DFT results

Within r2SCAN meta-GGA, TaAl [P21/m] is found to have a ⟨d⟩ from the Ta site to its 12 NNs of 2.896 angstrom.

Within r2SCAN meta-GGA, intermetallic Ta3NbAl4 [Pm] is found to have a ⟨d⟩ from the Ta site to its 12 NNs of 2.873 angstrom.